DFT results

[GGA-PBEsol] Ba2SbVO6 in Pm: average nearest-neighbor distance around Ba (CN = 7) = 2.721 Å